First-principles data

a free-standing (011) film of 8 cation layers cut from polar orthorhombic (Pca21) ZrO2, polar axis c, with 1 NH3 taken up on each face per 38 Å² cell by r2SCAN+rVV10 (remark: not checked against measurements; it may have no barrier to the lower form; only metastable) -> mean QTAIM charge of the cations in cation plane 7 from the surface at the positive end of the polarization 2.67 e, mean QTAIM charge of the cations in cation plane 8 from the surface at the positive end of the polarization 2.64 e
a free-standing (011) film of 8 cation layers cut from polar orthorhombic (Pca21) HfO2, polar axis c, with 1 × (F⁻ added on the positive face and H⁺ added on the negative face) per 37 Å² cell by r2SCAN+rVV10 (remark: not checked against measurements) -> mean QTAIM charge of the cations in cation plane 7 from the surface at the positive end of the polarization 2.67 e, mean QTAIM charge of the cations in cation plane 8 from the surface at the positive end of the polarization 2.61 e